[RPBE ΔSCF on r2SCAN+rVV10 geometries] bare Ru(0001) surface, surface Ru atom (bonded to 9 Ru, and to N of the adsorbate; 0.1 Å above the adsorbate-free surface's top heavy atom; one of 2 alike) beside intact adsorbed Zr(NMe2)4, coverage 0.99 × 10¹⁴ cm⁻² (remark: its lab check passed, but had no case like this): EB(Ru 3d5/2) (EF = 0, calibrated to one experimental line) = 279.79 eV, ruthenium 3d5/2 core-electron binding energy shift (ΔCEBE) from the same level in the substrate = -0.20 eV
[CCSD(T)//ωB97X-D3(BJ)] gas-phase formation of GeHCl3 and Al(CH3)2Cl from GeCl4 and AlH(CH3)2 via ligand exchange (remark: not checked against measurements): molar reaction enthalpy ΔrH at T = 298 K = -114.8 kJ/mol
[PBEsol on r2SCAN geometries] W [Im-3m], La on W's site at the top of the slip by 1/2[1-11] on (110) (remark: not checked against measurements): segregation energy at the site closest to the fault plane (negative = bound) = -1.429 eV
[DFT (PBEsol)] pristine Mo(110), band of the symmetric Mo-N stretch of NH2 bonded to two Mo (mixed with the skeletal bend at Mo bonded to 10 Mo and N; one mode per cell) at the reacting site after the step NH3 → NH2* + H* (NH3 dissociates at a bond to H), cell area 1.1 nm² (remark: not checked against measurements; the product may have lower forms): integrated IR absorption intensity per cell, polarised along the surface normal = 0.5 km/mol
[binary-encounter-Bethe (BEB) theory on Hartree-Fock orbitals with an ωB97M-V threshold] gaseous Sn(CH2tBu)Cl3, name: trichloro(neopentyl)tin (remark: not checked against measurements): total ionisation cross section σ_ion for 100 eV electrons = 23.8 Å², total ionisation cross section σ_ion for 200 eV electrons = 18.6 Å², total ionisation cross section σ_ion for 500 eV electrons = 10.7 Å², total ionisation cross section σ_ion for 1000 eV electrons = 6.47 Å²
[DFT (PBEsol)] quartz (SiO2) [P3221, No. 154], P(i) center, ground-state configuration along the migration path (remark: a rival form or path lies close; not checked against measurements): relaxation volume for q = -1, EF at the VBM = 42.1 Å3, relaxation volume in charge state -1 with the Fermi level at the conduction band minimum = 29.6 Å3
[ωB97M-V without VV10//ωB97X-D3(BJ)] gaseous Se(OH)(OiPr), name: hydroxo(isopropoxo)selenium (remark: not checked against measurements): mean static electronic polarisability = 11.3 Å3
[r2SCAN-D4/SMD//B3LYP-D4] aqueous acid attack by H3O⁺ on cluster-modeled Y2O3 (YCl2(H2O)-OY(OH)2(H2O)) with hydrolytic Y-O bond rupture, extra explicit H2O: 3, etchant: 1 mol/L, reaction type: hydrolysis (remark: this method missed its lab check; includes the metal's uptake of water; the metal may hold too few waters; forms with a further bridge, which can be much lower, were left out): Gibbs free energy of the reactant complex relative to the separated reactants at 25 °C = -150.3 kJ/mol, Gibbs free energy of activation for Y–O bond cleavage at 25 °C relative to the separated reactants = -100.0 kJ/mol, Gibbs energy ΔG of the post-reactive complex relative to the reactants at infinite separation (25 °C) = -101.2 kJ/mol
[transition-state theory on HSE06-D3(BJ)//r2SCAN+rVV10] amorphous Si3N4 film surface with NH2 and NH site densities of 4.3 and 4.3 nm⁻², respectively, reaction N-H* + Hf(OtBu)4 → N-Hf(OtBu)3* + tBuOH (Hf(OtBu)4 = tetrakis(tert-butoxo)hafnium), surface cell area 2.33 nm², p = 10 Pa (remark: r2SCAN+rVV10 missed its lab check on sticking probabilities; its edge-sharing tetrahedra may be unusually reactive; one patch of a glass that a learned potential made; the slab has a lower form): common logarithm of the net per-site reaction rate in s⁻¹ at 150 °C, competition from other reactions ignored = 4.1, common logarithm of the net per-site reaction rate in s⁻¹ at 250 °C, competition from other reactions ignored = 3.0, common logarithm of the net per-site reaction rate in s⁻¹ at 350 °C, competition from other reactions ignored = 1.4, common logarithm of the net per-site reaction rate in s⁻¹ at 450 °C, competition from other reactions ignored = 0.3
[hybrid DFT (HSE06)] HfO2 [P42/nmc, No. 137], Pd(Hf) center (remark: this charge state isn't settled): nearest-neighbour distance dNN of Pd (neighbour: O), charge -4 = 2.12 Å, off-center displacement of Pd (charge state -4) = 0.96 Å
[r2SCAN+rVV10] AlMe2Cl adsorbed on zinc-blende ZnS(110), with one H2S for each top Zn, a third of them split into SH and H, non-dissociative adsorption, θ = 0.82 nm⁻²: surface deformation energy = 0.23 eV, adsorbate distortion energy = 0.38 eV, interaction energy (E_int) of the distorted fragments, adsorbate and surface = -1.92 eV, dispersion component of the adsorption energy from the nonlocal correlation functional = -0.30 eV
[r2SCAN+rVV10] monoclinic (P21/c) ZrO2 with Al on 3.12% of the cation sites, Sc on 3.12% of the cation sites and compensating vacancies on 1.56% of the O sites, stress-free, one quasi-random Zr30AlScO63 cell: effective coordination number of O = 3.4, mean bond distance of O to its bonded neighbours = 2.130 Å
[transition-state theory with Eckart tunneling on PBE0-D3(BJ)//ωB97X-D3(BJ)] the gas-phase ligand exchange SiH(CH3)3 + SiH2Cl2 → SiHCl(CH3)2 + SiH2ClCH3 (remark: not checked against measurements): decadic logarithm of the reaction rate constant in cm³ per molecule per second at 100 °C in the high-pressure limit = -45.2, decadic logarithm of the reaction rate constant in cm³ per molecule per second at 200 °C in the high-pressure limit = -38.8, decadic logarithm of the reaction rate constant in cm³ per molecule per second at 300 °C in the high-pressure limit = -34.7, decadic logarithm of the reaction rate constant in cm³ per molecule per second at 400 °C in the high-pressure limit = -31.7
[DFT (r2SCAN)] a-In–Ga–Zn–O with cation ratio In:Ga:Zn = 1:3:2, In atom (bonded to 5 O; 3.93 Å from the defect) at an O vacancy holding one H (charge -1; as H on metal; the missing O was bonded to 2 In, 1 Ga and 1 Zn; nearest metals Ga at 1.8 Å, In at 1.9 Å, Zn at 2.6 Å, In at 3.0 Å and Ga at 3.6 Å) (remark: such values missed their lab check, which had only other elements; a learned potential made the glass; it may ionize in a larger cell; metals trap two of the electrons, and in HSE06 such forms are almost never as stable as charge +1): C_Q (e²qQ/h) of ¹¹⁵In = -200 MHz, asymmetry parameter η of the electric field gradient tensor = 0.18
[rev-vdW-DF2] CH3/MoSi2(110) adlayer (tetragonal, Mo/Si-terminated substrate), surface cell area 1.25 nm² (remark: not checked against measurements; the surface itself rearranges; at best metastable in rev-vdW-DF2; a forced packing, past saturation): mean energy of adsorption per adsorbed species at 12.8 nm⁻² (more negative = stronger binding, zero = unbound) = -1.17 eV
[CCSD(T)//ωB97X-D3(BJ)] gas-phase dissociative ionization e⁻ + NtBu → (CH3)2CN⁺ (rearranged) + CH3 + 2 e⁻, parent molecule: tert-butylnitrene (remark: not checked against measurements): thermochemical threshold Eth(0 K) = 7.00 eV
[ωB97M-V//ωB97X-D3(BJ)] gas-phase dissociation InHMe2 → InHMe + CH3 (remark: not checked against measurements): bond strength (BDE, 0 K) = 2.75 eV
[HISS] 4H-SiC, Co(Si) center, hexagonal Si site, spin moment 0 μB in charge state +1 and 1 μB in charge state 0: total mass-weighted distortion ΔQ (+1/0) = 0.80 amu^½ Å, maximum atomic displacement between charge states +1 and 0 = 0.06 Å
[DFT (r2SCAN)] Y-doped polar orthorhombic (Pca2_1) ZrO2 with Y on 6.25% of cation sites, compensating vacancies on 1.56% and uncompensated vacancies on 1.56% of the O sites, zero stress, one Zr30Y2O62 SQS supercell, best unconstrained minimum-energy path found for switching 32 f.u. (remark: not checked against measurements; a path that begins at a vacancy wasn't tried): ferroelectric switching barrier = 33.6 meV per formula unit
[LAK on r2SCAN geometries] a-In–Ga–Zn–O with cation ratio In:Ga:Zn = 10:1:1, O atom (bonded to 4 In at 2.09 to 2.22 Å), defect-free, melt-quenched sample 2 (remark: such values missed their lab check; a learned potential made the glass): ¹⁷O quadrupole coupling constant (C_Q) = 1.60 MHz
[HSE06-D3(BJ)//r2SCAN+rVV10] H-terminated Si0.5Ge0.5(001)-(2×1) at the in-plane lattice parameter of Si (−2.0% strain), reaction H* + H* → H2(g) (recombinative desorption) at neighbouring atoms of two dimers in one row (Si-H and Si-H), 2.36 nm² surface cell (remark: not checked against measurements; one random arrangement of the alloy): net reaction energy to the desorbed, separated products = 2.39 eV, reaction energy to the adsorbed products, before desorption = 2.32 eV, energy needed to release the adsorbed product into the gas phase = 0.07 eV
[rev-vdW-DF2] an adlayer of N(CH3)3 on Al-terminated NiAl(100), 1.0 nm² cell (remark: not checked against measurements): mean energy of adsorption per adsorbed species at 1.0 nm⁻² (more negative = stronger binding, zero = unbound) = -1.19 eV, mean energy of adsorption per adsorbed species at 2.0 nm⁻² (more negative = stronger binding, zero = unbound) = -1.06 eV, mean energy of adsorption per adsorbed species at 3.0 nm⁻² (more negative = stronger binding, zero = unbound) = -0.94 eV
[LAK on r2SCAN geometries] a-In–Ga–Zn–O with cation ratio In:Ga:Zn = 4:2:3, O atom (bonded to 2 In and 2 Ga at 1.85 to 2.29 Å), defect-free, melt-quenched sample 4 (remark: such values missed their lab check; a learned potential made the glass): ¹⁷O quadrupole coupling constant (C_Q) = 2.82 MHz
[ωB97M-V//ωB97X-D3(BJ)] gas-phase dissociation HfMeCl3 → HfCl3 + CH3 (remark: not checked against measurements): bond strength (BDE, 0 K) = 3.41 eV